Computed values

AlIn2Ga9Se12 (P31m, no. 157) / DFT (LDA) (remark: doubtful: it includes the strain energy of another functional's geometry) / alloy formation enthalpy from the P3m1 parent compounds InGa3Se4 and AlGa3Se4: -4.575 meV atom⁻¹